DFT results

Compound  Case  Functional  Remark  Result
α-quartz SiO2(0001), 9.7 geminal silanols/nm², after OH → F exchange of 6.3 per nm²  one impact of a neutral 25 eV Ar atom, incident along the normal, aimed at a point 0.1 Å from the highest Si atom, on a line that passes 1.10 Å from F 0.1 Å above the top and 1.50 Å from O 0.4 Å below the top, slab at 0 K, depths below the host's highest atom, negative above it  r²SCAN molecular dynamics  the total energy wasn't well conserved; one trajectory, not a mean  kinetic energy of the projectile (at 1.2 fs) 25.02 eV; kinetic energy of the projectile (at 7.1 fs) 24.87 eV; kinetic energy of the projectile (at 13 fs) 23.45 eV; kinetic energy of the projectile (at 20.4 fs) 15.51 eV; kinetic energy of the projectile (at 30.4 fs) 4.60 eV; kinetic energy of the projectile (at 54.1 fs) 1.01 eV
NH2- and NH-containing a-Si3N4 in a rearranged atomic configuration  one impact of a neutral 50 eV Ar atom, incidence at 55° to the normal, projectile path 1.34 Å from H 2.4 Å under the surface top and 1.36 Å from N 3.0 Å under the surface top, 0 K slab, depths from the highest atom of the host, negative above it  r²SCAN molecular dynamics  one trajectory, not a mean; a learned potential made the glass  kinetic energy of the projectile (at 151 fs) 12.50 eV